1. amorphous InGaZnO4, In atom (bonded to 6 O at 2.11 to 2.41 Å), defect-free quenched configuration #3: LAK on r²SCAN geometries (remark: such values missed their lab check, which had only other elements; a learned potential made the glass; the sign means little, as η is near 1) quadrupole coupling constant C_Q of ¹¹⁵In -222 MHz